We ran HSE06 (on a learned potential's structures, which DFT didn't relax again where its forces were small, with any size correction from that potential's own relaxations, and in HSE06's lattice) on Li23N8H (Pmn2_1, #31) (ion: Li, by: vacancy, directions: 3) and found that its migration barrier for Li by vacancies in all three directions, by HSE06 is 0.27 eV.